Computed values

Mg₂Pd intermetallic (space group I4/mmm, No. 139) by phonons alone in r2SCAN, at 300 K → mean free path of conduction electrons at 300 K with the r2SCAN meta-GGA 21.3 nm
strontium iridium hydride (Sr₂IrH₄) (space group I4/mmm, No. 139) by phonons alone in r2SCAN, at 300 K → mean free path of conduction electrons at 300 K with the r2SCAN meta-GGA 12.6 nm
ZrNiPt₂ intermetallic (space group P4/mmm, No. 123) by phonons alone in r2SCAN, at 300 K → mean free path of conduction electrons at 300 K with the r2SCAN meta-GGA 67.4 nm
C15 MgCu₂ by phonons alone in r2SCAN, at 300 K → mean free path of conduction electrons at 300 K with the r2SCAN meta-GGA 18.6 nm
LiMgRhZn (space group F-43m) by phonons alone in r2SCAN, at 300 K → mean free path of conduction electrons at 300 K with the r2SCAN meta-GGA 15.6 nm
dysprosium iridium boride (DyIr₃B₂) (space group P6/mmm, No. 191) by phonons alone in r2SCAN, at 300 K → mean free path of conduction electrons at 300 K with the r2SCAN meta-GGA 4.3 nm
LiCaPb (space group P-6m2) by phonons alone in r2SCAN, at 300 K → mean free path of conduction electrons at 300 K with the r2SCAN meta-GGA 8.1 nm
lanthanum platinum germanide (LaPtGe) (space group I4₁md, No. 109) by phonons alone in r2SCAN, at 300 K → mean free path of conduction electrons at 300 K with the r2SCAN meta-GGA 2.2 nm
niobium nitride (Nb₃N₄) (space group I4̄m2, No. 119) by phonons alone in r2SCAN, at 300 K → mean free path of conduction electrons at 300 K with the r2SCAN meta-GGA 2.3 nm
barium iridium arsenide (BaIrAs) (space group P2₁3, No. 198) by phonons alone in r2SCAN, at 300 K → mean free path of conduction electrons at 300 K with the r2SCAN meta-GGA 8.3 nm
lanthanum ruthenium arsenide (LaRu₂As₂) (space group I4/mmm, No. 139) by phonons alone in r2SCAN, at 300 K → mean free path of conduction electrons at 300 K with the r2SCAN meta-GGA 2.0 nm
Cu₂TiGa intermetallic (space group Fm3̄m, No. 225) by phonons alone in r2SCAN, at 300 K → mean free path of conduction electrons at 300 K with the r2SCAN meta-GGA 6.5 nm
Li2Pd3Ag (space group P-3m1) by phonons alone in r2SCAN, at 300 K → mean free path of conduction electrons at 300 K with the r2SCAN meta-GGA 30.5 nm
Ti2TaB4 (space group Imm2) by phonons alone in r2SCAN, at 300 K → mean free path of conduction electrons at 300 K with the r2SCAN meta-GGA 14.5 nm
lanthanum nickel silicide (LaNiSi) (space group I4₁md, No. 109) by phonons alone in r2SCAN, at 300 K → mean free path of conduction electrons at 300 K with the r2SCAN meta-GGA 2.3 nm
K₂Ti₅C₃O₄ (space group R3̄m, No. 166) by phonons alone in r2SCAN, at 300 K → mean free path of conduction electrons at 300 K with the r2SCAN meta-GGA 8.7 nm